DFT results

r2SCAN meta-GGA gives cubic sodium tungsten bronze Na$_{3}$W$_{4}$O$_{12}$ (Im$\bar{3}$) a net magnetic moment μ of 0.00 μB per atom. DFT (PBEsol) gives Na$_{2}$Sr$_{2}$Hg (P4/mmm) (wavelength: 633, thickness: 10) a colour coordinate a* of -2, a b* component in CIE L*a*b* color space of 12, a CIELAB chroma of 12, an integrated solar absorptance A$_{sol}$ of an optically flat surface of 27 %, a visible light transmission (VLT) at 10 nm film thickness of 62 % and a hyperbolic bandwidth of 0.00 eV. r2SCAN meta-GGA gives LiBaCl$_{3}$ (Cmcm) (remark: without LO-TO splitting) an ω$_{max}$(Γ) of 341 cm^-1. a calculation of effective masses (r2SCAN on HSE06's structure, without spin-orbit coupling) gives SrCdSn2O6 (R3) a m$_{h}$* along the lightest direction of 2.91 m₀, a highest hole effective mass in any crystal direction of 6.12 m₀, a separation ΔE between the top valence band and the next lower band at the hole band edge of 0.17 eV, a minimum vertical separation between the two lowest conduction bands near the CBM (r2SCAN) of 3.03 eV and a minimum VB1–VB2 splitting over states near the VBM of 0.00 eV. r2SCAN meta-GGA predicts that BeTi$_{3}$N$_{4}$ (R3m) has a net magnetic moment μ of 0.00 μB per atom. r2SCAN meta-GGA gives Ti$_{2}$GeC MAX phase an electrical resistivity due to phonon scattering at 300 K along the least resistive direction of 16.75 micro-ohm cm, a maximum-to-minimum directional resistivity ratio of 1.37, a ρ$_{ph}$(77 K) from Ziman's formula with r2SCAN of 2.33 micro-ohm cm, a temperature coefficient of the phonon-limited resistivity at 300 K in r2SCAN of 0.402 % per K, a Drude momentum relaxation time at T = 300 K calculated with r²SCAN of 12.1 fs and an intraband plasma energy at the r2SCAN level of 4.69 eV. HSE06 hybrid DFT gives Pb$_{4}$Sn(CO$_{3}$)$_{5}$ (P1) a calculated electronic band gap of 4.28 eV. r2SCAN+rVV10 gives Ba$_{2}$CdSe$_{3}$ (Pnma) a calculated electronic band gap of 2.14 eV.